{"formula": "InF3(01-12) facet", "case": "reaction In* + CO(g) → In(CO)* at a top In atom (originally bonded to 6 F), in-plane supercell area: 1.17 nm2", "xc": "r2SCAN+rVV10", "remark": "not checked against measurements", "reaction energy of the ligand's uptake [eV]": -0.32}